Simulation summary

melt-quenched amorphous InGaZnO4 (quench rate 270 K/ps), Ga atom (bonded to 4 O; 3.90 Å from the defect) at interstitial H (charge -1; as a hydroxyl; nearest metals In at 2.6 Å, In at 2.7 Å, Ga at 2.8 Å, In at 2.8 Å and In at 3.0 Å) by LAK on r²SCAN geometries (remark: such values missed their lab check; a learned potential made the glass; metals trap two of the electrons, and in HSE06 such forms are almost never as stable as charge +1; includes a lasting rearrangement of the glass) => ⁷¹Ga C_Q 14.7 MHz
a-Al2O3 with a surface OH coverage of 7.2 per nm², reaction C2H5O* + H2 → C2H6O + H* at a full inhibitor layer of iodoethane (bound by EtI + H* → C2H5* + HI; 4.5 per nm²), 1.11 nm² cell by rev-vdW-DF2//r²SCAN+rVV10 (remark: r2SCAN+rVV10 missed its lab check on layers' densities and losses; a lower path may exist; one patch of a glass that a learned potential made; the slab has a lower form) => activation barrier from the adsorbed state 1.68 eV, transition-state energy relative to the separated reactants 1.56 eV
the aqueous cleavage of the Sn-O bond of Sn(OH)3-OGa(OH)2(H2O) (a cluster model of an oxide of In, Ga, Zn or Sn, such as IGZO or ITO) by H2O2 (keeping its O-O bond), 3 further explicit waters, etchant at 1 mol/L, a path on which the metal first binds the new group by r²SCAN-D4/SMD//B3LYP-D4 (remark: this method missed its lab check; includes the metal's uptake of water; the metal may hold too few waters; forms with a further bridge, which can be much lower, were left out) => Gibbs energy ΔG at 25 °C of the third intermediate referenced to the separated reactants (uncleaved bond, new ligand other than water at the metal centre) -37.0 kJ mol⁻¹, Gibbs free energy of the fourth transition state (Sn-O bond cleavage) relative to the separated reactants at 25 °C -34.7 kJ mol⁻¹, Gibbs free energy change from the separated reactants to the product complex at 25 °C -40.6 kJ mol⁻¹
Al5Mo (R-3c), randomly placed Al atoms on Mo sites, 6.2 per 100 lattice sites, or 38% of the Mo sites by r²SCAN on PBEsol geometries => approximate Al share of the projected DOS at the Fermi level 44 %, approximate Mo share of the projected DOS at the Fermi level 56 %
polar orthorhombic (Pca21) HfO2, (001) film at +2% biaxial strain, single domain, axis 1 the long one and 3 along the polarization as counted from fluorite by PBEsol (remark: not checked against measurements) => elastic stiffness C44 87 GPa, elastic stiffness C55 75 GPa, elastic stiffness C66 112 GPa
CH3CCHCCH* → CH2CCHCCH* + H* on Mo(321) by harmonic transition-state theory on RPBE//rev-vdW-DF2 => log10 k_fwd (s⁻¹) at 200 °C 8.1, log10 k_fwd (s⁻¹) at 300 °C 8.9, log10 k_fwd (s⁻¹) at 400 °C 9.4, log10 of the site-normalized backward rate constant in s⁻¹ at unit coverages, 300 °C 7.0
isolated He⁰–La⁰ atom pair, lowest electronic state found, the interaction energy over the bare nuclei's repulsion by scalar-relativistic r²SCAN (remark: not checked against measurements) => screening function of the repulsive pair potential at 0.1 Å 0.461, screening function of the repulsive pair potential at 0.125 Å 0.399, screening function of the repulsive pair potential at 0.15 Å 0.351, screening function of the repulsive pair potential at 0.2 Å 0.278, screening function of the repulsive pair potential at 0.25 Å 0.220, screening function of the repulsive pair potential at 0.3 Å 0.176
SiI3N(C(CH3)(NCH(CH3)2))(CH(CH3)2)* → iPr-amd* + SiI3* on the Si-terminated CoSi2(111) surface, iPr-amd: N,N'-diisopropylacetamidinate by rev-vdW-DF2 (remark: this method missed its lab check; a lower, chelated state may have been missed) => energy barrier for the surface reaction from the adsorbed initial state 2.03 eV
AlAu (#11), Au lattice sites left vacant at random, 6.0 per 100 lattice sites, or 12% of the Au sites by PBEsol (remark: the perfect host distorts too; a cell changed shape, which a film might not allow) => atomic RMSD from ideal lattice sites 0.21 Å, largest principal strain against the perfect crystal at equal volume (in any cell, uncertain by up to 2 points) 3.1 %
alpha-gallium nitride, N interstitial, in its lowest form at each charge by HSE06 (remark: not checked against measurements) => (-/0) CTL above the VBM 2.60 eV, linear pressure coefficient of ε(0/-1) − E_VBM 2 meV/GPa, pressure derivative of the (0/-1) level depth below the conduction-band minimum 36 meV/GPa
non-crystalline Si2N2O, reaction Si-O + NH3 → Si-NH2 + H-O of one molecule with one Si-O bond, at one 1.63 Å bond picked for a low transition state, with the attacked Si bonded to 3 O and 1 N, and the leaving O to 2 Si at an angle of 120° to the bond by PBE0-D3(BJ) on r²SCAN+rVV10 geometries (remark: the same calculation in r2SCAN+rVV10 missed its lab check on reaction energies; a learned potential made the glass; the attacked bond doesn't fully break) => energy of the product minus that of the free molecule plus the empty glass -0.40 eV
the gas-phase dissociative ionization e⁻ + ScH2(NH2) → ScH2⁺ + NH2 + 2 e⁻ by B2GP-PLYP-D3(BJ)//ωB97X-D3(BJ) (remark: not checked against measurements; a ground state's spin is unsure) => thermodynamic threshold energy at 0 K 11.16 eV
wurtzite AlN with 25% Ca and 25% Hf on the cation sublattice, stress-free, one quasi-random Al24Ca12Hf12N48 cell, single domain by PBEsol (remark: the same calculation in r2SCAN+rVV10 missed its lab check) => piezo coefficient d33 45.6 pm/V, piezo coefficient d31 -15.9 pm/V, piezo coefficient d15 -3.9 pm/V, thin-film piezoelectric coefficient d33,f along c, substrate-clamped 19.96 pm/V
SiF3CH3 adsorbed on W(110) by detailed balance with unit sticking on optB88-vdW//rev-vdW-DF2 (remark: the same calculation in rev-vdW-DF2 missed its lab check on binding energies) => log10(k_des/s⁻¹) at 200 °C 11.7, log10(k_des/s⁻¹) at 300 °C 12.3, log10(k_des/s⁻¹) at 400 °C 12.6
pristine monoclinic ZrO2(-111) slab after adding 3.0 HF per nm² as adsorbate, 1.33 nm² cell by r²SCAN+rVV10 (remark: a rebuilt layer, which a real surface needn't reach) => vacuum-referenced valence-band maximum (VBM) of the slab -6.51 eV, LUMO energy of the slab with respect to the vacuum level -2.42 eV
tetragonal (P4mm) PbTiO3(001) sandwiched between short-circuited Pd(001) electrodes, 16 cation planes thick, ending in TiO2 below and PbO above, fcc Pd strained to fit the film, abrupt single-domain model, polarized toward the top interface by HSE06 band edges on the r²SCAN+rVV10 line-up (remark: this method missed its lab check) => electron Schottky barrier height with polarization pointing away from the interface 1.62 eV, n-type SBH (polarization into the interface) 1.13 eV, EF − EV at the interface that the polarisation points away from 1.30 eV, hole Schottky barrier height with polarization pointing toward the interface 1.79 eV
gaseous SnMe3(CH2SiMe3) by PBE0-D3(BJ) => molecular dipole moment 0.19 D, orbital energy of the HOMO -7.29 eV, calculated E_gap (HOMO-LUMO) 6.90 eV, zero point energy 644.4 kJ mol⁻¹, standard-state entropy at 298 K 563 J/(mol K), harmonic frequency of the strongest IR band 778 cm-1
reaction Ru(EtCp)(dmpd)(g) + 28 H2O(g) → Ru(s) + 14 CO2(g) + 38 H2(g), dmpd: 2,4-dimethylpentadienyl by CCSD(T) with measured sublimation enthalpies => reaction enthalpy at 298 K 12.65 eV
Mg_Ti defect 4.7 Å beneath the Si-terminated (111) surface of C54-TiSi2, axes a < b < c by rev-vdW-DF2 (remark: the clean surface is partly reconstructed) => h_Mg above the clean-surface top atomic plane -4.73 Å, off-centre displacement of the magnesium atom 0.05 Å, distance between Mg and the closest Si atom 2.61 Å, distance between Mg and the closest Ti atom 3.13 Å, Bader charge on Mg 1.53 e, maximal displacement magnitude among host atoms 0.13 Å
GaP (P63mc), inversion domain boundary of Holt's type on (10-10), after sliding sideways from the ideal structure by r2SCAN (remark: not checked against measurements) => planar fault energy 547 mJ/m²
Si-doped InGaZnO4 (R3m, 25% of Zn sites substituted, 3.1×10²¹ cm⁻³), crystal with Ga and Zn in separate layers, periodic array of neutral dopants, at the undoped r2SCAN lattice, no spin-orbit coupling by r2SCAN (remark: not checked against measurements) => Fermi level referenced to the CBM in the charged, jellium-compensated undoped cell with as many conduction electrons 2.722 eV
B1-phase AlN with Ca occupying 16.7% and Hf occupying 16.7% of cation sites, stress-free, one quasi-random Al32Ca8Hf8N48 cell by PBEsol (remark: the same calculation in r2SCAN+rVV10 missed its lab check) => relative energy with respect to the wurtzite phase 141.3 meV per formula unit
gaseous SnCl(OEt)⁺, doublet, cation of: chloro(ethoxo)tin by ωB97X-D3(BJ) => net atomic charge of tin in the Hirshfeld scheme 0.80 e, net atomic charge of chlorine in the Hirshfeld scheme -0.12 e, net Hirshfeld charge on the ethoxide ligand 0.32 e, integrated spin density on the Sn atom (Hirshfeld partitioning) 0.01, integrated spin density on the Cl atom (Hirshfeld partitioning) 0.01, Hirshfeld ρ_spin(OEt) 0.98
Cl–Si(100)(2×1) with one Si–Cl bond per dimer atom, N atom (bonded to 2 Si of the surface) of reacted NF3 (split into N (on Si) and 3 × F (on Si)), coverage 0.85 per nm² by r²SCAN ΔSCF on r²SCAN+rVV10 geometries (remark: not checked against measurements; other products may be lower) => shift in N 1s core ionisation energy relative to nitrogen attached to 3 F in NF3 gas -12.92 eV, initial-state component of the N 1s binding energy shift with respect to N coordinated by 3 F atoms in gaseous NF3 -8.30 eV, N 1s final-state shift (screening part only) vs. N bonded to 3 F in NF3(g) -4.62 eV